Crystal, System, Theory, Remark, Result
non-crystalline InGaZnO4 formed by cooling at 270 kelvin per picosecond, "O atom (of a hydroxyl; neighbours Ga at 1.92 Å (which has 4 O), Zn at 2.17 Å (4 O), In at 2.19 Å (6 O); H at 0.989 Å; 0.99 Å from the defect) at interstitial H (charge +1; as a hydroxyl; nearest metals Ga at 2.4 Å, Zn at 2.6 Å, Ga at 2.6 Å, In at 2.7 Å and In at 2.7 Å), broadened by 1 eV, energy scale aligned to the experimental peak of ZnO", r2SCAN with a full core hole, not checked against measurements; a learned potential made the glass, "oxygen K-edge photoabsorption cross section at peak 1 of 3 1.09 Mb; absolute height of the 2nd of 3 peaks in the oxygen K-edge absorption spectrum 1.05 Mb; σ_peak (O K-edge XAS, peak 3 of 3) 1.02 Mb"
amorphous gallium-zinc oxide (1:5 Ga:Zn), "O atom (neighbours Zn at 1.88 Å (which has 4 O), Zn at 1.95 Å (4 O), Zn at 1.97 Å (4 O), Zn at 2.34 Å (5 O)), non-defective cell, melt-quench realization 2, spectrum broadened by 1 eV, photon energies calibrated using the experimental ZnO peak", LAK with a full core hole on r2SCAN geometries, not checked against measurements; a learned potential made the glass, oxygen K-edge photoabsorption cross section at peak 1 of 2 1.06 Mb; absolute height of the 2nd of 2 peaks in the oxygen K-edge absorption spectrum 0.42 Mb
amorphous gallium-zinc oxide (1:1 Ga:Zn), "O atom (neighbours Ga at 1.92 Å (which has 4 O), Ga at 1.93 Å (4 O), Zn at 2.08 Å (4 O), Ga at 2.18 Å (5 O)), non-defective cell, melt-quench realization 3, spectrum broadened by 1 eV, photon energies calibrated using the experimental ZnO peak", LAK with a full core hole on r2SCAN geometries, not checked against measurements; a learned potential made the glass, oxygen K-edge photoabsorption cross section at peak 1 of 2 1.91 Mb; absolute height of the 2nd of 2 peaks in the oxygen K-edge absorption spectrum 1.02 Mb